First-principles data

Crystal & Case & Theory & Remark & Change in enthalpy on reaction, ΔH, at 298 K [eV] \\
\hline
W(C$_{6}$H$_{6}$)$_{2}$(gas) + 6 O$_{2}$(gas) → W(solid) + C$_{6}$H$_{6}$(gas) + 6 CO$_{2}$(gas) + 3 H$_{2}$(gas) & - & ωB97M(2) with measured sublimation enthalpies & the same calculation in ωB97M-V missed its lab check & -26.59 \\
reaction Pt(acac)2(g) + 2 AlH3(N(CH3)3)(g) → Pt(s) + 2 AlH2(acac)(g) + 2 N(CH3)3(g) + H2(g) & acac: acetylacetonate & ωB97M-V with measured sublimation enthalpies & this method missed its lab check & -4.35 \\